DFT results

GGA-PBEsol run on TaAl12(001) surface (Im-3), d_slab = 11.5 Å finished: work function = 4.19 eV